Simulation summary

crystal & space group & system & functional & remark & principal ¹³⁹La hyperfine value (smallest in size) [MHz] & principal ¹³⁹La hyperfine value (middle in size) [MHz] & principal ¹³⁹La hyperfine value (largest in size) [MHz] \\
\hline
hexagonal La$_{2}$O$_{3}$ & P$\bar{3}$m1, No. 164 & defect pair of Hf substituting for La and interstitial O (Hf$_\text{La}$–O$_\text{i}$), charge +2, spin 1/2, about C1 symmetry, nucleus: La with 8 O at 2.34 to 3.03 Å, 2.77 Å from the atom with the most spin & HSE06 & the isotropic part lacks core polarization & -14.3 & -15.6 & -18.2 \\